Simulation summary

Q: What does r²SCAN give for cubic Li2MgGa in No. 216?
A: The net magnetization is 0.00 μB/atom.

Q: What does GGA-PBE give for cubic Na7Cd in No. 225?
A: The net magnetization is 0.00 μB/atom.

Q: What does r²SCAN+rVV10 give for triclinic NbReO6 in No. 1?
A: The net magnetization is 0.00 μB/atom.

Q: What does r²SCAN give for Ca4Ga2As2S3 in P-6m2?
A: The net magnetization is 0.00 μB/atom.

Task: estimate the r²SCAN result for SrMg2Ag3 in P6/mmm.
Answer: net magnetization 0.00 μB/atom

Q: What does r²SCAN give for rhombohedral Zn3ScGaO6 in No. 160?
A: The net magnetization is 0.00 μB/atom.

Q: What does HSE06 give for hexagonal GaP?
A: The net magnetization is 0.00 μB/atom.

Q: What does LDA give for tetragonal BaPdPtZn2 in No. 107?
A: The net magnetization is 0.00 μB/atom.

Q: What does r²SCAN give for orthorhombic Li2BaPt in No. 59?
A: The net magnetization is 0.00 μB/atom.

Task: estimate the r²SCAN result for HoTiB4 in P6/mmm (remark: 4f moments left out).
Answer: net magnetization 0.00 μB/atom

Task: estimate the r²SCAN+rVV10 result for trigonal HfSn2SeS5 in No. 156.
Answer: net magnetization 0.00 μB/atom

Q: What does r²SCAN give for hexagonal Zr6IrIn2 in No. 189 (remark: the magnetic order is undecided)?
A: The net magnetization is 0.12 μB/atom.

Q: What does GGA-PBEsol give for cubic Sc3CdN in No. 221?
A: The net magnetization is 0.00 μB/atom.

Task: estimate the r²SCAN+rVV10 result for cotunnite-type SrCl2.
Answer: net magnetization 0.00 μB/atom

Task: estimate the r²SCAN+rVV10 result for Lu2SnSe4 in Fd-3m.
Answer: net magnetization 0.00 μB/atom

Q: What does r²SCAN+rVV10 give for K2TaNbO6 in R3m?
A: The net magnetization is 0.00 μB/atom.